{"compound": "A-type La₂O₃", "system": "(101̄1) slab, 11.8 Å film", "method": "HSE", "calculated smallest valence-to-conduction band gap at the same k-point [eV]": 2.040, "experimental value": "La2O3 (C-form, Ia-3): optical gap 5.6 eV (film, onset of strong absorption, UV absorption edge)"}
{"compound": "NiAlGe", "space_group": "#216", "system": "(110) slab, 5.9 Å film", "method": "r²SCAN", "electronic DOS in a window of about ±0.2 eV centered on the Fermi energy [states/eV per atom]": 0.388}